First-principles data

* molybdenum chromium boride MoCr3B4 (space group Amm2): MACE-MPA-0 (machine-learned potential) ΔE_f -0.49 eV/atom
* Ca6PBiCl6 (space group P4/mmm), neutral Cu interstitial, 28-atom cell, from the pure elements: PBE defect formation enthalpy ΔH_f 2.24 eV
* CdPTe3 (space group R-3), ultrathin sheet, 2 monolayers: HSE06@PBE IP 5.44 eV
* cadmium nickel chloride CdNiCl4 (space group C2/m), ultrathin sheet, 2 monolayers: r2SCAN+rVV10 magnetic moment 0.33 μB per atom
* Ga4Al2As5Sb (space group P3m1), neutral As-on-Ga antisite (site 4 of 4), 36-atom cell, from the pure elements: PET-OMat-S (machine-learned potential) defect formation enthalpy ΔH_f 1.79 eV
* In3Ga3AsP4Sb (space group Pm): PET-OMat-S (machine-learned potential) longitudinal sound velocity v_l (polycrystalline) 4.621 km s⁻¹, speed of sound (shear waves, polycrystal) 2.624 km s⁻¹, Debye temperature derived from elastic moduli 295.0 K
* cinnabar-type mercury telluride, Se_Te center, site fraction 1/12: PBEsol (remark: doubtful: it includes the strain energy of another functional's geometry) substitution energy -0.15 eV
* PbSn intermetallic (space group Pmma), (001) surface, 13.4 Å thin film: PBEsol E_surf 0.67 J m⁻²
* Li2MnO2 (space group P-3m1), (0001) surface, 15.7 Å film: PBEsol IP 1.74 eV
* La2YH6F3 (space group R-3m): PBEsol volume per atom 15.9 Å^3/atom
* Zn5SSe2Te2 (space group Cm): GLLB-SC electron band mass 0.11 m0
* gallium aluminum phosphide GaAlP2 (space group P3m1), (11-20) surface, 11.5 Å thin film: PBEsol E_surf 0.84 J m⁻²
* Sb2SeTe2, Va_Sb[0] center (next to 6 Te) in a sheet, 35-site supercell: r²SCAN (remark: doubtful) net spin magnetic moment per cell 1 Bohr magnetons
* TiBrCl (space group P4/nmm), (100) surface, 11.0 Å film: LDA E_vac − E_CBM 3.99 eV
* wurtzite aluminum phosphide(10-10) surface, 6.7 Å thin film: PBEsol E_vac − E_CBM 4.03 eV
* beta-TaNO: PBE calculated band gap 1.92 eV; vs experiment: band gap 2.5 eV
* cobalt copper silicide CoCuSi2 (space group Pmc2_1), (010) surface, 11.3 Å thin film: PBEsol calculated band gap 0.00 eV
* HfTaN2 (space group P-6m2), (11-20) surface, 9.0 Å film: PET-OMAD-S (machine-learned potential) E_surf 2.49 J m⁻²
* In2AlAs2Sb (space group Imm2), Ge substituting for In (next to 4 As), 1 in 10: PBEsol (remark: doubtful) unit-cell parameter c 18.28 Å, relative change in mean atomic volume -0.315 %
* Cd2ZnS2Te (space group P1): Stillinger-Weber (force field) volume per atom 25.8 Å^3/atom
* Ga4Sb3As (space group P-43m): PBE (remark: doubtful: it includes the strain energy of another functional's geometry) ΔH_mix relative to GaAs (F-43m) and GaSb (F-43m) 19.15 meV/atom
* MoS2, neutral Mo vacancy in a sheet, 36-atom cell, S-rich: PBE defect formation enthalpy ΔH_f 4.47 eV
* SiSn (space group Pmm2), As_Sn center (site 3 of 4), x_As = 6.25%: PBE cell length a 4.248 Å, cell length b 4.296 Å, unit-cell parameter c 12.11 Å, average of the 4 shortest interatomic distances from the doping site 2.618 Å, relative change in mean atomic volume -0.850 %
* KYAl8 intermetallic (space group C2/m), (010) surface, 4.3 Å thin film: LDA average nearest-neighbor distance ⟨d_NN⟩ 2.724 Å, slab thickness between the outermost nuclei 3.410 Å, shortest interatomic distance d_min 2.576 Å